Calculated properties

When a vacuum-separated HfO2 (101) slab containing 6 cation planes and constructed from the tetragonal structure (space group P42/nmc) (indexed on a 3.6 × 3.6 × 5.2 Å cell, bare, doped with 1 Al for Hf and 1 F for O per 45 Å² cell, dopants in the second cation layer) is calculated with one-shot HSE06 on r2SCAN+rVV10 orbitals and geometries (remark: the same calculation in r2SCAN+rVV10 missed its lab check; the doped film is only metastable; the doped film is only metastable with the dopants in the middle), the segregation energy E_seg relative to the slab centre (negative = favourable) is -0.503 eV per Al.

We ran PBEsol on r2SCAN+rVV10 geometries on an m-ZrO2 (-111) slab in vacuum (P21/c, 6 cation layers) (bare slab, 2 Al_Zr + 1 V_O per 44 Å² cell, Al in the 2nd cation layer) (remark: the same calculation in r2SCAN+rVV10 missed its lab check; the doped film is only metastable with the dopants in the middle) and found that its segregation energy E_seg relative to the slab centre (negative = favourable) is -0.433 eV per Al.